formula	space group	system	functional	remark	result
triclinic AsGa$_{2}$InNSb	P1	-	TPSS	doubtful: it includes the strain energy of another functional's geometry	ΔE$_{mix}$ vs. Cm InGa$_{2}$As$_{2}$Sb and Cm InGa$_{2}$N$_{2}$Sb 11.71 meV per atom
Ag2InBS4	I-4	+2% biaxial strain in the (001) plane	PBEsol+D3	-	calculated E$_{g}$ (direct) 1.170 eV